First-principles data

Crystal  Case  Method  Remark  Transition-state energy referenced to the vapour-phase reactant [eV]
elementary step SiH3CH3* → SiH2CH3* + H* on NbSi2(10-12) (Si termination) with N(CH3)2 pre-adsorbed at 3.9 per nm²  1.53 nm² surface supercell  r2SCAN+rVV10//rev-vdW-DF2  the same calculation in rev-vdW-DF2 missed its lab check on clean surfaces' barriers; the layer rearranges into a higher form than its reference, and a lower one may exist; any barrier to entering the layer is left out  -0.12